DFT results

Crystal  Symmetry  Case  Functional  Final N_vac(C)  Final N_vac(Si)  Number of displaced atoms remaining (interstitial, off-site or antisite)  N_repl (same-species replacements)  Final displacement of the primary knock-on atom [angstrom]
silicon carbide (SiC)  P6₃mc  knocked-on carbon atom, 4H polytype, single trajectory of a 32.6 eV PKA on one of the inequivalent sites, coordinated by 4 Si, 192-atom supercell at 0 K, recoil direction about 3° from [101̄0] and 59° from the direction to a bonded neighbor, impact parameter 0.7 Å with the Si atom 3.5 Å ahead  r2SCAN molecular dynamics  1  0.00  2  0.00  5.7